{"compound": "Hf₃NbB₄", "space_group": "Amm2, No. 38", "method": "DFT-r2SCAN", "real part of the dielectric function at 633 nm": 6.2, "imaginary part of the dielectric constant at a wavelength of 633 nm": 19}
{"compound": "LaAl3Si2", "space_group": "P6/mmm", "method": "DFT-r2SCAN", "real part of the dielectric function at 633 nm": -6.8, "imaginary part of the dielectric constant at a wavelength of 633 nm": 28}
{"compound": "Y₄Pd₂Zn", "space_group": "R3̄m, No. 166", "method": "DFT-r2SCAN", "real part of the dielectric function at 633 nm": -4.1, "imaginary part of the dielectric constant at a wavelength of 633 nm": 7.9}
{"compound": "Y2Mg3Ag9", "space_group": "C222", "method": "DFT-r2SCAN", "real part of the dielectric function at 633 nm": -14, "imaginary part of the dielectric constant at a wavelength of 633 nm": 10}
{"compound": "Ca₂Pt₄ZnGe₃", "space_group": "P4̄m2, No. 115", "method": "DFT-r2SCAN", "real part of the dielectric function at 633 nm": -9.9, "imaginary part of the dielectric constant at a wavelength of 633 nm": 13}
{"compound": "Y₂CuZn₃Ga₄", "space_group": "P4̄m2, No. 115", "method": "DFT-r2SCAN", "real part of the dielectric function at 633 nm": -1.2, "imaginary part of the dielectric constant at a wavelength of 633 nm": 22}
{"compound": "PrCr₂Al₂₀", "space_group": "Fd3̄m, No. 227", "method": "DFT-r2SCAN", "real part of the dielectric function at 633 nm": -17, "imaginary part of the dielectric constant at a wavelength of 633 nm": 30}
{"compound": "PdZnInGa", "space_group": "I4mm", "method": "DFT-r2SCAN", "real part of the dielectric function at 633 nm": -13, "imaginary part of the dielectric constant at a wavelength of 633 nm": 21}
{"compound": "LuRh4B4", "space_group": "I41/acd", "method": "DFT-r2SCAN", "real part of the dielectric function at 633 nm": 3.5, "imaginary part of the dielectric constant at a wavelength of 633 nm": 21}
{"compound": "La8GaAl2", "space_group": "C2/m", "method": "DFT-r2SCAN", "real part of the dielectric function at 633 nm": -8.2, "imaginary part of the dielectric constant at a wavelength of 633 nm": 26}
{"compound": "HfZrAl₂", "space_group": "Amm2, No. 38", "method": "DFT-r2SCAN", "real part of the dielectric function at 633 nm": 2.5, "imaginary part of the dielectric constant at a wavelength of 633 nm": 17}
{"compound": "La₅ScIn₆", "space_group": "Immm, No. 71", "method": "DFT-r2SCAN", "real part of the dielectric function at 633 nm": -2.5, "imaginary part of the dielectric constant at a wavelength of 633 nm": 23}